First-principles data

TASK gives an O vacancy with added Cl near the interface of SiO2 on the polar faces of GaN (0.7 Å into the amorphous SiO2 from interface 1, the Ga face, (0001), of GaN against SiO2) (remark: one site in one model; a metastable level in HSE06; includes a wider rearrangement of the stack; the same calculation in HSE06 missed its lab check) a (0/-1) charge transition level above the VBM of GaN of 2.18 eV. DFT-r2SCAN predicts that an O vacancy near the interface of Al2SiO5 on GaN(0001) (3.0 Å into the amorphous Al2SiO5 from interface 1, the Ga face, (0001), of GaN against Al2SiO5, at a site bonded to 1 Al + 1 Si) (remark: one site in one model; one charge is only metastable; includes a wider rearrangement of the stack; not converged with the cell's size; a lower structure may be missing; the same calculation in HSE06 missed its lab check) has a (+2/+1) charge transition level above the VBM of GaN of 2.39 eV. DFT-HSE06 gives an O vacancy near the interface of HfO2 on GaN(0001) (3.3 Å into the amorphous HfO2 from interface 1, the Ga face, (0001), of GaN against HfO2, at a site bonded to 4 Hf) (remark: one site in one model; one charge is only metastable; the defect moves or rebonds away from this site; a lower structure may be missing; this method missed its lab check) a (+2/+1) charge transition level above the VBM of GaN of 5.74 eV, a (+2/+1) charge transition level below the CBM of GaN of -2.53 eV, a Fermi level above the amorphous HfO2 VBM at which charge states +2 and +1 have equal formation energy of 6.63 eV and an E_CBM(a-HfO2) − ε(+2/+1) of -1.07 eV. TASK gives an N dangling-bond site backed by two Si with F added, close to the Si3N4/polar-GaN interfaces (Si3N4/GaN interface #2 (N-polar, (000-1)), 1.8 Å on the amorphous Si3N4 side) (remark: one site in one model; one charge is only metastable; the glass itself may hold the carrier; a lower structure may be missing; the passivant doesn't stay bonded at the defect; the defect moves or rebonds away from this site; a nearby site is lower; a lower state of another sort isn't counted; the same calculation in HSE06 missed its lab check) a (0/-1) charge transition level above the VBM of GaN of -0.34 eV. DFT-HSE06 gives C on N's site near the interface of pseudomorphic Al0.25Ga0.75N on GaN(0001) (3.6 Å into the Al0.25Ga0.75N from interface 1, the Ga face, (0001), of GaN against Al0.25Ga0.75N) (remark: one site in one model; this method missed its lab check) a (+1/0) charge transition level above the VBM of GaN of 0.18 eV and a (0/-1) charge transition level above the VBM of GaN of 0.88 eV.